PBEsol on HSE06 geometries run on tetragonal strontium titanium trioxide in No. 140, hydrogen–aluminum defect pair (H_i–Al_Ti), charge +1, spin 1/2, about C1 symmetry, nucleus: Sr with 1 H at 2.44 Å and 11 O at 2.54 to 2.87 Å, 2.85 Å from the atom with the most spin (remark: some of the distortion may be the host's own; the isotropic part lacks core polarization) finished: isotropic ⁸⁷Sr hyperfine coupling constant = 2.83 MHz, b(⁸⁷Sr) (hyperfine convention A∥ = a + 2b) = 0.17 MHz